Simulation summary

ordered Ge<sub>0.4</sub>Si<sub>0.6</sub> (space group C2/m, monoclinic); HSE06@PBE; computed band gap 1.04 eV
Nb<sub>2</sub>SC (010) surface (space group Imm2, orthorhombic), 6.4-Å-thick slab; BLYP; DOS near E<sub>F</sub> (about ±0.2 eV) 0.408 states/eV per atom
In<sub>3</sub>Se<sub>2</sub>S (space group Cm, monoclinic); PBE+D3(BJ); a-axis lattice constant 20.11 Å; length of lattice vector b 3.987 Å; c-axis lattice parameter 9.421 Å; ρ 5.227 g/cc; mean nearest-neighbour distance 2.599 Å; conventional-cell β 115.9 deg
gamma-gallium selenide, nanosheet, layer count 1; PBE+D3; electron effective mass m* 0.15 m_e
sodium nitrite (NaNO<sub>2</sub>) (space group Imm2, orthorhombic), (100)-oriented surface, 7.1-Å-thick slab; DFT-r2SCAN; electron affinity (EA) 3.06 eV
TiSnS<sub>2</sub>Te<sub>2</sub> (space group P3m1, trigonal), neutral S self-interstitial (S<sub>i</sub>), 24-atom supercell; r2SCAN+D3(BJ) (remark: doubtful); DOS near E<sub>F</sub> (about ±0.4 eV) 0.441 states/eV per atom
KNaLi<sub>2</sub>Se<sub>2</sub> (space group P4mm, tetragonal), substitutional Sb impurity at the Se site (SbSe) (site 1 of 2), 1 in every 8 substituted; DFT-PBE; net spin magnetic moment per cell 1 μ_B; maximum atom-resolved spin moment 0.267 μ_B
Ru<sub>3</sub>Cu<sub>3</sub>Al<sub>2</sub> (space group R-3m, rhombohedral), neutral Ru-on-Al antisite (RuAl), 32-atom supercell; DFT (LDA); maximum change in position of a host atom 0.195 Å
SnSiS4 (space group P-4m2), Br substituting for S (next to 2 Si), 1 in 16; PBE+D3(BJ) (remark: doubtful); net spin magnetic moment per cell 0.332 μ_B; maximum atom-resolved spin moment 0.046 μ_B
InGaSb2 (space group Cm), Te substituting for Sb (next to 1 Ga and 3 In), under +2% of biaxial strain in the (11-20) plane ({110} on the underlying cubic axes), 1 in 18; DFT-PBEsol; a-axis lattice constant 7.889 Å; length of lattice vector b 4.425 Å; c-axis lattice parameter 7.911 Å; average bond length at the dopant site (4 nearest neighbors) 2.877 Å; ΔV/V (per-atom volumes) 0.359 %
SrMn<sub>2</sub>As<sub>2</sub> (space group P-3m1, trigonal), neutral vacancy on the As sublattice (VAs), biaxially strained by -1.6% in the (0001) plane (ordered-cell indices), supercell of 30 atoms, chemical potentials of the pure elements; SevenNet-0 (machine-learned potential); E<sub>form</sub> 3.09 eV
ordered LiCl<sub>0.8</sub>Br<sub>0.2</sub> (space group I4/mmm, tetragonal), neutral vacancy on the Li sublattice (VLi) (next to 6 Cl), vs. pure elements, 50 atoms/cell; DFT (LDA) (remark: doubtful: it includes the strain energy of another functional's geometry); E<sub>form</sub> 4.97 eV
aluminum nitride (AlN) (space group P-6m2, hexagonal); rVV10; elastic tensor component C<sub>44</sub> 24.01 GPa
MgCd<sub>2</sub>Co<sub>3</sub>O<sub>6</sub> (space group Cm, monoclinic); DFT-PBEsol; net magnetization 0.76 μ_B/atom
HfTa3C4 (space group Pm-3m), B substituting for C (next to 6 Ta), 1 in 16; DFT-r2SCAN (remark: doubtful); substitution energy E<sub>sub</sub> -0.13 eV
InSbTe<sub>3</sub> (space group R3m, rhombohedral), substitutional Br impurity at the Te site (BrTe) (next to 3 Sb), 16.7% Br-doped; r2SCAN+D4; DOS near E<sub>F</sub> (about ±0.4 eV) 0.281 states/eV per atom
TaN (space group P63/mmc), C substituting for N, 1 in 18; DFT-r2SCAN; a-axis lattice constant 2.960 Å; c-axis lattice parameter 5.621 Å; average bond length at the dopant site (6 nearest neighbors) 2.198 Å; ΔV/V (per-atom volumes) 0.179 %
Zr<sub>2</sub>VN<sub>3</sub> (space group P-3m1, trigonal); DFT-PBEsol (remark: doubtful); bulk elastic modulus 280 GPa
TaW (space group Pm-3m, cubic); DFT-PBE; computed band gap 0.00 eV
TaPbS<sub>2</sub> (space group P6<sub>3</sub>/mmc, hexagonal); DFT-PBE (remark: doubtful); DOS near E<sub>F</sub> (about ±0.4 eV) 0.352 states/eV per atom
InGaO<sub>3</sub> (0001) surface (space group R-3, rhombohedral), 9.4-Å-thick slab; PBE+D3(BJ); E<sub>vac</sub> − E<sub>VBM</sub> 6.47 eV
Zr<sub>3</sub>CN<sub>2</sub> (space group Immm, orthorhombic); PET-OMat-S (machine-learned potential); average volume per atom 12.4 Å3/atom
BiSbSe3 (space group R3m); PBE+D3(BJ); a-axis lattice constant 4.083 Å; c-axis lattice parameter 28.16 Å; ρ 6.955 g/cc; mean nearest-neighbour distance 2.865 Å; average spacing between adjacent layers 9.386 Å
cubic perovskite rubidium calcium fluoride, neutral vacancy on the F sublattice (VF), 40-atom supercell; DFT-PBEsol; net spin magnetic moment per cell 1 μ_B; maximum atom-resolved spin moment 0.026 μ_B